DFT results

CoCu<sub>3</sub>Al<sub>4</sub>(110) slab (P4/mmm), 6.2 Å film by r²SCAN+rVV10 => surface energy per unit area 1.57 J/m^2
Ti<sub>4</sub>CuSi<sub>4</sub>(010) slab (C2/m), 5.4 Å film by DFT (PBEsol) => surface energy per unit area 2.59 J/m^2
pyrite-type zinc dioxide(110) slab, 3.4 Å film by hybrid DFT (HSE06) => surface energy per unit area 1.12 J/m^2
Ni<sub>8</sub>N(111) slab (Fm-3m), 12.3 Å film by r²SCAN+rVV10 => surface energy per unit area 2.45 J/m^2
Ni<sub>2</sub>GaS<sub>3</sub>(010) slab (Cc), 10.8 Å film by DFT (r2SCAN) => surface energy per unit area 0.64 J/m^2
Au<sub>6</sub>AgSn<sub>8</sub>(11-20) slab (R-3), 8.1 Å film by HISS (remark: doubtful: it includes the strain energy of another functional's geometry) => surface energy per unit area 0.57 J/m^2
BaIrSbO6 (P312), (11-20) surface, 5.3 Å film by BLYP (remark: doubtful: it includes the strain energy of another functional's geometry) => surface energy per unit area 0.65 J/m^2
Ta<sub>3</sub>B<sub>2</sub>(101) slab (P4/mbm), 8.7 Å film by DFT (r2SCAN) => surface energy per unit area 3.83 J/m^2